Calculations on the gas-phase oxidative addition Ru(CH2CHCH2)2 + CH3CH2I → Ru(CH2CHCH2)2(C2H5)I with ωB97X-D3(BJ) (remark: the path may end in a higher isomer of the product) yield an interatomic distance of the former C–I bond in the product of 4.36 Å, a Mayer bond order of the broken C-I bond in the product of 0.03, a newly formed Ru–C bond distance in the product of 2.06 Å, a Mayer bond order between the newly bonded Ru and C atoms in the product of 0.94, a newly formed Ru–I bond distance in the product of 2.72 Å and a Mayer bond order between the newly bonded Ru and I atoms in the product of 0.83.